Simulation summary

HSE06 hybrid DFT gives N on Se's site next to Ta on W's site in 2H-WSe2 [P63/mmc] (2H polytype, at the measured lattice, charge 0, Cs symmetry, local vibrational mode: the 2nd highest of 4) a harmonic vibrational wavenumber of 605 cm-1.

GGA-PBEsol gives the band of the rock of CH3 bonded to Si (the higher in wavenumber of 2 such; 3 modes per cell) at the reacting site after the step Si-H* + SiMe3(NMe2) → Si-SiMe3* + HNMe2 on H/Si(111) at 1 ML coverage (one H atop each surface Si) (1.2 nm² cell) (remark: the product may have lower forms) an ω_harm (intensity-weighted mean) of 821 cm-1.

r2SCAN+rVV10 predicts that the band of the bend of CH bonded to two C and W (the lower in wavenumber of 2 such; 2 modes per cell) at the reacting site after the step RuCp2 → Ru(C5H5)* + C5H5* on uncovered (110) face of tungsten (1.1 nm² cell) (remark: such values missed their lab check in r2SCAN+rVV10; the product may have lower forms) has an ω_harm (intensity-weighted mean) of 718 cm-1.

PBEsol at r2SCAN's lattice gives the Sc-N pair (Sc_Al–N_i) in aluminum nitride AlN (charge -1, Cs symmetry, local vibrational mode: the 2nd highest of 2, mainly a stretch of Al-N) (remark: may lie within the host's longitudinal optical band) a harmonic vibrational wavenumber of 885 cm-1.

rev-vdW-DF2 predicts that the band of the Ga-O stretch of OH bonded to Ga (the higher in wavenumber of 2 such; one mode per cell) at the reacting site before the step O-H* + O-ZnEt* → (O)2Zn* + C2H6 (earlier: ZnEt2 binds at O-H and loses Et as C2H6) on a-InGaZnO4 (6.9 OH/nm²) (1.2 nm² cell) (remark: such values missed their lab check in r2SCAN+rVV10; one small patch, and a learned potential made the glass) has an ω_harm of 644 cm-1.

GGA-PBEsol predicts that the band of the antisymmetric Hf-N stretch of N bonded to two C and Hf (mixed with the rock of CH3 bonded to N; symmetric N-C stretch of CH3 bonded to N; 2 modes per cell) at the reacting site after the step Ge-H* + Hf(NMe2)4 → Ge-Hf(NMe2)3* + HNMe2 on H/Ge(111) at 1 ML coverage (one H atop each surface Ge) (1.2 nm² cell) (remark: the product may have lower forms) has an ω_harm (intensity-weighted mean) of 528 cm-1.

r2SCAN+rVV10 predicts that the band of the wag of CH2 bonded to C and N (mixed with the umbrella of CH3 bonded to C; 2 modes per cell) at the reacting site before the step (O)2Hf(NEtMe)2* + H2O → (O)2Hf(NEtMe)(OH)* + HNEtMe (earlier: Hf(NEtMe)4 binds at O-H and loses NEtMe as HNEtMe, then the grafted group loses NEtMe as HNEtMe to another O-H) on amorphous SiO2 with 4.1 OH per nm² (1.5 nm² cell) (remark: such values missed their lab check in r2SCAN+rVV10; one small patch, and a learned potential made the glass) has an ω_harm (intensity-weighted mean) of 1369 cm-1.

r2SCAN meta-GGA gives the Ga-O pair (Ga_Si–O_i) in 4H-SiC [P6_3mc, no. 186] (4H polytype, charge 0, Cs symmetry, local vibrational mode: the highest of 2, mainly a stretch of C-O) a harmonic vibrational wavenumber of 1281 cm-1, a harmonic vibrational frequency with ¹⁸O substituted for ¹⁶O at the defect O atom of 1250 cm-1 and a harmonic vibrational frequency with carbon-13 substituted for carbon-12 at a neighbouring site 1.36 Å from the defect's oxygen atom of 1255 cm-1.

rev-vdW-DF2 gives the band of the Mo-O stretch of O bonded to two Al and Mo (mixed with the skeletal bend at Al bonded to six O; one mode per cell) at the reacting site after the step MoF6 → MoF5* + F* on bare α-Al2O3(0001) (1.4 nm² cell) (remark: such values missed their lab check in r2SCAN+rVV10; the product may have lower forms) an ω_harm of 773 cm-1.

RPBE at r2SCAN's lattice predicts that Y on Zr's site next to interstitial H in ZrSiO4 [I41/amd] (charge 0, C1 symmetry, local vibrational mode: the 3rd highest of 4, in a phonon gap) (remark: its lab check passed, but had no case like this; the structure may be metastable in r2SCAN) has a harmonic vibrational wavenumber of 794 cm-1.

rev-vdW-DF2 predicts that the band of the Al-O stretch of O bonded to Al, C and two Mo (mixed with the skeletal bend at O bonded to Al, C and two Mo; skeletal bend at Mo bonded to Al, 10 Mo and O; the higher in wavenumber of 2 such; one mode per cell) at the reacting site after the step AlMe2(OiPr) → AlMe(OiPr)* + Me* on bare Mo(110) (1.1 nm² cell) (remark: such values missed their lab check in r2SCAN+rVV10; the product may have lower forms) has an ω_harm of 465 cm-1.

GGA-PBEsol predicts that the band of the twist of CH2 bonded to C and three Ru (mixed with the rock of CH3 bonded to C; 2 modes per cell) at the reacting site after the step ZnEt* → Zn* + Et* (earlier: ZnEt2 dissociates at its bond to Et) on uncovered (0001) face of ruthenium (1.0 nm² cell) (remark: such values missed their lab check in r2SCAN+rVV10; the product may have lower forms) has an ω_harm (intensity-weighted mean) of 1369 cm-1.

HSE06 at r2SCAN's lattice predicts that interstitial H next to interstitial H in alpha-SnO [P4/nmm] (charge 0, C4v symmetry, local vibrational mode: the 3rd highest of 3, mainly a rattling of the whole H2 molecule, 2-fold degenerate) has a harmonic vibrational wavenumber of 578 cm-1.

RPBE at r2SCAN's lattice gives Si on Ga's site next to interstitial O in beta-Ga2O3 [C2/m] (charge +1, at a 4-fold site of Ga and a 3-fold site of O, Cs symmetry, local vibrational mode: the 3rd highest of 5) (remark: its lab check passed, but had no case like this) a harmonic vibrational wavenumber of 918 cm-1.

r2SCAN meta-GGA predicts that the Li-Li pair (Li_Zn–Li_Zn) in zinc selenide ZnSe (charge 0, Cs symmetry, local vibrational mode: the 3rd highest of 4) has a harmonic vibrational wavenumber of 425 cm-1, an ω_harm (64-site cell, 1 k-point) of 426 cm-1 and a doubly ⁶Li-substituted harmonic wavenumber (⁶Li for ⁷Li at both defect Li) of 457 cm-1.

r2SCAN+rVV10 gives the band of the bend of NH bonded to two Si (the lower in wavenumber of 2 such; 3 modes per cell) at the reacting site before the step N-H* + HfBr4 → N-HfBr3* + HBr on (0001) surface of β-Si3N4 bearing 6.0 NH2 and 6.0 NH per square nanometer (1.5 nm² cell) (remark: such values missed their lab check in r2SCAN+rVV10) an ω_harm (intensity-weighted mean) of 777 cm-1.